Calculated properties

Crystal, Symmetry, Case, Method, Remark, Result
diamond cubic Si, Fd-3m, "vacancy of Si next to interstitial Li, charge +1, spin 1, about Cs symmetry, nucleus: Si with 3 Si at 2.35 to 2.36 Å, 3.97 Å from the atom with the most spin", PBEsol on HSE06 geometries, -, net spin within the atom's Voronoi cell -0.007 electrons
"nitrogen incorporated in place of oxygen in an amorphous oxide of In, Ga and Zn in the atomic ratio 2:2:1", -, "at an O site originally bonded to Ga at 1.83 Å, Ga at 1.99 Å, In at 2.14 Å, Fermi level at the conduction band minimum, against ½N2 and ½O2", r²SCAN, "a learned potential made the glass; not checked against measurements, and a related check on crystals missed; one site in one model", charged-state formation energy (q = +1) 5.60 eV; charged-state formation energy (q = -1) 4.18 eV
TiAl, P4/mmm, "isolated [001] nanowire with a diameter of 0.45 nm, made, indices of the four-atom cell, 4 atoms per repeat, as Al2Ti2, 300 K, current along the wire", RPBE on rescaled r²SCAN geometries, not checked against measurements, ballistic conductance Gb 1.53 G₀; ballistic conductance per unit cross-sectional area 0.731 ×10¹⁵ S/m²; ballistic conductance per unit area relative to bulk 1.02; σ/σ_bulk (same constant τ) 1.08; majority-spin fraction of the ballistic conductance 67 %
structurally rearranged fluorine-bearing amorphous SiO2 that has adsorbed 4.1 HF molecules per square nanometer, -, 1.45 nm² cell, r²SCAN+rVV10, "a rebuilt layer, which a real surface needn't reach; one patch of a glass that a learned potential made", Q_Bader (mean) of added H bound to 1 O 0.64 e; average H-O distance for added H with 1 bonded O neighbors 0.975 angstrom
amorphous InGaZnO4, -, "reaction Zn-O + H2O → Zn-OH + H-O of one molecule with one Zn-O bond, at one 1.97 Å bond picked for a low transition state, with the attacked Zn bonded to 4 O, and the leaving O to 2 Zn and 2 In at angles of 84°, 113° and 166° to the bond", PBE0-D3(BJ) on r²SCAN+rVV10 geometries, "barely checked against measurements; a learned potential made the glass; other bonds change too; probably about 0.2 eV too low, to judge by coupled cluster on molecules; the search is unsure in glasses with a metal; includes the molecule's move from another atom, where it may react more easily; the attacked bond doesn't fully break", ETS − E(lowest state of the molecule beside the bond) 0.28 eV
In2O3 with an amorphous structure, -, "In atom (bonded to 6 O; 2.72 Å from the defect) (the higher in shift of 2 such) at interstitial H (charge +1; as a hydroxyl; nearest metals In at 2.7 Å, In at 2.7 Å, In at 2.7 Å, In at 2.8 Å and In at 2.9 Å)", r²SCAN, "not checked against measurements; a learned potential made the glass; without the cell's charged background, about 0.2 eV higher per unit of positive charge; with the core hole its sign may differ", initial-state In 1s core-level shift (CLS) from the mean In binding energy in the defect-free film 0.15 eV; initial-state chemical shift of the In 1s XPS binding energy from the same atom's defect-free value 0.26 eV
the (11-27)[1-100] symmetric tilt grain boundary in hcp Hf, -, -, r²SCAN, may depend on the cell's size, "radius of the largest interstitial hole, to the nearest nucleus 2.35 angstrom"
monoclinic ZrO2(-111) fluorinated to 18.0 F atoms/nm², -, -, HSE06 ΔSCF on r²SCAN+rVV10 geometries, "its lab check passed, but had no case like this; the surface is metastable, as it has a lower form", "interior O 1s BE (depth ≈ 5 Å, vs. E_vac, one-point calibration to experiment) 537.64 eV"